Simulation summary

According to DFT-r2SCAN, La on Si's site in 3C-SiC (F-43m) (neutral, 1 unpaired electron) has a distance from La to C (the nearest C) of 2.29 Å, a stretching force constant between La and C (the nearest C) of 8.0 eV/Å², a distance from La to C (the 2nd to 4th nearest C) of 2.30 Å and a stretching force constant between La and C (the 2nd to 4th nearest C) of 10.0 eV/Å².